Simulation summary

| compound | system | theory | remark | intrinsic activation energy of the surface step, from the adsorbed reactant [eV] | transition-state energy relative to the gas-phase reactant [eV] |
|---|---|---|---|---|---|
| the reaction Rh(MeCp)(chd)* → Rh(MeCp)* + chd* on Rh(111) precovered with 5.7 NH per nm² | 1.57 nm² cell, chd: 1,3-cyclohexadiene | optB88-vdW//rev-vdW-DF2 | the same calculation in rev-vdW-DF2 missed its lab check on clean surfaces' barriers; DFT didn't follow the whole path | 1.37 | 0.34 |